Computed values

## Al2Se3 [Cc]
r2SCAN+rVV10 results
E(VB) − E(VB−1): 0.16 eV

## Cl6LaNa2Tl [R3]
r2SCAN+rVV10 results
E(VB) − E(VB−1): 0.77 eV

## Ba2GeO2Te2 [P2_1/m]
r2SCAN+rVV10 results
E(VB) − E(VB−1): 0.22 eV

## Cl8KNaY2 [P2/m]
r2SCAN+rVV10 results
E(VB) − E(VB−1): 0.00 eV

## InO5PaSr [C2/c]
DFT (r2SCAN) results
E(VB) − E(VB−1): 0.16 eV

## AgBi5Te8 [F-43m]
r2SCAN+rVV10 results
E(VB) − E(VB−1): 0.11 eV

## INa [Fm-3m]
r2SCAN+rVV10 results
E(VB) − E(VB−1): 0.00 eV

## chalcopyrite In0.5Ga0.5Sb
r2SCAN+rVV10 results
E(VB) − E(VB−1): 0.00 eV